Computed values

Compound & Space group & Case & Functional & Remark & Isotropic hyperfine parameter a(⁶⁹Ga) [MHz] & ⁶⁹Ga anisotropic hyperfine parameter b (A∥ = a + 2b) [MHz] \\
\hline
wurtzite gallium nitride & P63mc & F_N–Mn_Ga complex, charge -1, spin 5/2, about C1 symmetry, nucleus: Ga with 4 N at 1.91 to 1.96 Å, 3.19 Å from the atom with the most spin & r2SCAN on HSE06 geometries & the isotropic part lacks core polarization; in a test radical the isotropic part was over 25% off the all-electron value & 11.9 & 0.71 \\